Formula; Space group; System; Theory; Remark; Electronic DOS in a window of about ±0.4 eV centered on the Fermi energy [states/eV per atom]
Al3O4; Imma, #74; at 6 gigapascals; optB86b-vdW; -; 0.182
Li2PbIn; P4/mmm; P4/mmm order with 67% unlike pairs; GGA-PBE; doubtful; 0.328